Calculated properties

When CO adsorbed on α-cristobalite SiO2(101) with 4.9 OCH3 per nm² (coverage 0.61 per nm², intact) is calculated with r2SCAN+rVV10 (remark: at best metastable, as a reacted form is lower in r2SCAN+rVV10), the net charge of the adsorbed species by Bader partitioning is 0.00 e and the vacuum level shift upon adsorption is 0.05 eV. We ran r2SCAN+rVV10 on MeOH adsorbed on fluorinated α-Al2O3(0001), with 5.1 terminal F and 5.1 bridging F per nm² (coverage 0.73 per nm², intact) (remark: a bond of the surface opens) and found that its net charge of the adsorbed species by Bader partitioning is 0.01 e and its vacuum level shift upon adsorption is -1.16 eV. When CoCp(CO)2 adsorbed on hydroxylated monoclinic HfO2(001), with 7.6 bridging OH per nm² (non-dissociative adsorption, θ = 0.95 nm⁻²) is calculated with r2SCAN+rVV10, the net charge of the adsorbed species by Bader partitioning is 0.04 e and the vacuum level shift upon adsorption is -0.95 eV. We ran rev-vdW-DF2 on atomic Mo adsorbed on Mo(321) precovered with 16.2 O per nm² (1.11 nm² cell) and found that its net charge of the adsorbed species by Bader analysis is 1.64 e, its adsorption-induced work function change is -1.29 eV and its top harmonic vibrational frequency of the adsorbed species is 330 cm⁻¹. When CH₃ on the Al-terminated (110) surface of Al₃Ti precovered with 6.4 I/nm² (A = 1.4 nm²) is calculated with rev-vdW-DF2 (remark: an adsorbed state may be short-lived; the layer has a lower arrangement that the search missed), the net charge of the adsorbed species by Bader analysis is -0.68 e, the adsorption-induced work function change is -0.05 eV and the top harmonic vibrational frequency of the adsorbed species is 3021 cm⁻¹. We ran r2SCAN+rVV10 on aniline adsorbed on bare tetragonal SrTiO3(001), SrO-ended (non-dissociative adsorption, θ = 0.83 nm⁻²) (remark: the real surface's reconstruction is left out) and found that its net charge of the adsorbed species by Bader partitioning is -0.11 e and its vacuum level shift upon adsorption is 0.50 eV. When CH₃O adsorbed on the (0001) surface of ruthenium precovered with 2.9 tmm per nm² (1.02 nm² cell, tmm: trimethylenemethane) is calculated with rev-vdW-DF2, the net charge of the adsorbed species by Bader analysis is -0.53 e, the adsorption-induced work function change is -0.12 eV and the top harmonic vibrational frequency of the adsorbed species is 2964 cm⁻¹. When CH3CH2CH adsorbed on Ir(100) is calculated with rev-vdW-DF2, the net charge of the adsorbed species by Bader analysis is -0.13 e, the ΔΦ upon adsorption (1 adsorbate per 1.19 nm²) is -0.43 eV and the top harmonic vibrational frequency of the adsorbed species is 3015 cm⁻¹. We ran r2SCAN+rVV10 on Mo(CO)₆ on a fluorinated rutile SnO₂(110) slab with 4.7 terminal and 4.7 bridging F per square nanometre (non-dissociative adsorption, θ = 0.78 nm⁻²) (remark: the gap nearly closes, so it's sensitive to the cell and method) and found that its net charge of the adsorbed species by Bader partitioning is 0.31 e, its vacuum level shift upon adsorption is -1.43 eV and its absolute net spin population of the adsorbate from Hirshfeld analysis is 0.32 μ_B. We ran r2SCAN+rVV10 on SiH3N(CH3)2/Nb(110) (clean surface) (non-dissociative adsorption, θ = 0.81 nm⁻²) (remark: at best metastable, as a reacted form is lower in r2SCAN+rVV10) and found that its net charge of the adsorbed species by Bader partitioning is -0.98 e and its work function change upon adsorption is -0.55 eV. We ran rev-vdW-DF2 on Al(dmap)Cl adsorbed on Al/Cu-terminated η2-CuAl(001) (axes b < c < a) (dmap: 1-dimethylamino-2-propoxide) and found that its net charge of the adsorbed species by Bader analysis is -0.73 e, its ΔΦ upon adsorption (1 adsorbate per 1.23 nm²) is -1.51 eV and its top harmonic vibrational frequency of the adsorbed species is 3054 cm⁻¹. We ran rev-vdW-DF2 on adsorbed SiH₃CH₃ on the Si-terminated (111) surface of C54-phase TiSi₂ at a N(CH₃)₂ precoverage of 3.7 nm⁻² (A = 1.36 nm²) and found that its net charge of the adsorbed species by Bader analysis is -0.01 e, its adsorption-induced work function change is 0.12 eV and its top harmonic vibrational frequency of the adsorbed species is 3020 cm⁻¹. When WO₂Cl₂ adsorbed on the silicon-terminated (112) face of tetragonal WSi₂ already covered with 12.9 oxygen atoms per square nanometer (A = 1.24 nm²) is calculated with rev-vdW-DF2 (remark: the surface itself rearranges; an adsorbed state may be short-lived; it may split as it lands; may include a further rebuilding of the surface), the net charge of the adsorbed species by Bader analysis is -0.23 e, the adsorption-induced work function change is -0.60 eV and the top harmonic vibrational frequency of the adsorbed species is 1008 cm⁻¹. When CO/ZrN(100), clean surface (non-dissociative adsorption, θ = 0.73 nm⁻²) is calculated with r2SCAN+rVV10 (remark: the program warned about an electronic state), the net charge of the adsorbed species by Bader partitioning is -0.80 e and the work function change upon adsorption is 0.40 eV. We ran r2SCAN+rVV10 on Si₂Cl₆ on unpassivated, bare Cu(100) (non-dissociative adsorption, θ = 0.99 nm⁻²) (remark: at best metastable, as a reacted form is lower in r2SCAN+rVV10) and found that its net charge of the adsorbed species by Bader partitioning is -0.08 e and its work function change upon adsorption is -0.59 eV. We ran rev-vdW-DF2 on (CH₃)₃CNH₂/Al₃Ta(110) (Al-terminated, Al precoverage 17.2 nm⁻²) (A = 1.4 nm²) and found that its net charge of the adsorbed species by Bader analysis is -0.09 e, its adsorption-induced work function change is -0.89 eV and its top harmonic vibrational frequency of the adsorbed species is 3304 cm⁻¹. When adsorbed HCHO on Rh(111) bearing 1.3 preadsorbed 1,1,1,5,5,5-hexafluoroacetylacetonate (hfac) groups per nm² (1.57 nm² cell, hfac: hexafluoroacetylacetonate) is calculated with rev-vdW-DF2, the net charge of the adsorbed species by Bader analysis is -0.37 e, the adsorption-induced work function change is -0.10 eV and the top harmonic vibrational frequency of the adsorbed species is 2995 cm⁻¹. We ran rev-vdW-DF2 on SiBrI adsorbed on Mo/Si-terminated tetragonal MoSi2(110) (remark: some starts fell apart, so it may be short-lived) and found that its net charge of the adsorbed species by Bader analysis is -0.50 e, its ΔΦ upon adsorption (1 adsorbate per 1.25 nm²) is 0.42 eV and its top harmonic vibrational frequency of the adsorbed species is 287 cm⁻¹. When RuO₄ on Ge(100)-(2×1) with each dimer atom capped by a single H (non-dissociative adsorption, θ = 0.78 nm⁻²) is calculated with r2SCAN+rVV10 (remark: the gap nearly closes, so it's sensitive to the cell and method; at best metastable, as a reacted form is lower in r2SCAN+rVV10), the net charge of the adsorbed species by Bader partitioning is -0.42 e and the vacuum level shift upon adsorption is 0.42 eV. When aniline adsorbed on AlN(10-10), with one F on each top Al and one H on each top N (non-dissociative adsorption, θ = 1.08 nm⁻²) is calculated with r2SCAN+rVV10, the net charge of the adsorbed species by Bader partitioning is 0.08 e and the vacuum level shift upon adsorption is -0.56 eV. We ran r2SCAN+rVV10 on H₂ adsorbed on GaN(0001) with NH₂ on 3/4 of the top Ga atoms and NH₃ on the remaining 1/4 (non-dissociative adsorption, θ = 0.95 nm⁻²) (remark: the slab has an unscreened polarization field) and found that its net charge of the adsorbed species by Bader partitioning is -0.01 e and its vacuum level shift upon adsorption is 0.02 eV. When Al/Ni-terminated NiAl(110) precovered with 3.0 (EtCp) per nm², with CH₃ adsorbed (A = 1.64 nm²) is calculated with rev-vdW-DF2, the net charge of the adsorbed species by Bader analysis is -0.55 e, the adsorption-induced work function change is 0.06 eV and the top harmonic vibrational frequency of the adsorbed species is 2990 cm⁻¹. We ran rev-vdW-DF2 on AlH3(N(CH3)3) adsorbed on Al-terminated γ-TiAl(110) precovered with 7.3 Br per nm² (A = 1.37 nm²) (remark: the surface itself rearranges; the layer rearranges into a lower form than its reference; an adsorbed state may be short-lived; it may split as it lands; the layer has a lower arrangement that the search missed; may include a further rebuilding of the surface) and found that its net charge of the adsorbed species by Bader analysis is -0.23 e, its adsorption-induced work function change is -0.96 eV and its top harmonic vibrational frequency of the adsorbed species is 3060 cm⁻¹. We ran rev-vdW-DF2 on Si₂H₆ on the Ni-terminated (100) surface of δ-Ni₂Si (axes b < a < c) bearing 5.7 Cl atoms per nm² (A = 1.05 nm²) (remark: the layer rearranges into a higher form than its reference, and a lower one may exist; it may split as it lands) and found that its net charge of the adsorbed species by Bader analysis is 0.16 e, its adsorption-induced work function change is -0.41 eV and its top harmonic vibrational frequency of the adsorbed species is 2185 cm⁻¹.